harmonic transition-state theory on r²SCAN+rVV10//rev-vdW-DF2 gives Mo(C6H6)2* dissociation into Mo(C6H6)* and C6H6* on H-precovered Mo(321) (10.8 H/nm²) (1.67 nm² of surface per periodic cell) (remark: the same calculation in rev-vdW-DF2 missed its lab check on clean surfaces' barriers; no saddle, and the path may rise further; may be too fast, as any rise to the separated fragments isn't counted) a log10 of the reactive uptake coefficient at 300 °C, excluding site blocking by the layer of 0.0.
r²SCAN+rVV10 on rescaled rev-vdW-DF2 geometries predicts that a single palladium solute atom on a substitutional site 1.8 Å below the (100) surface of copper (remark: the same calculation in rev-vdW-DF2 missed its lab check on pure metals) has a formation energy of substitutional Pd on the Cu site (referenced to the elemental solids) of -0.33 eV and a segregation energy relative to the equivalent site 5.4 Å below the surface (negative if this site is favored) of 0.04 eV.